Task: estimate the r²SCAN+rVV10+SOC result for the (001) surface of VW2 (I4/mmm) (13.9 Å film).
Answer: surface energy 4.85 J/m²

Q: What does r2SCAN meta-GGA give for a (101) slab of tetragonal FeTa₅ (P4/mmm) (9.1 Å film)?
A: The work function is 3.69 eV.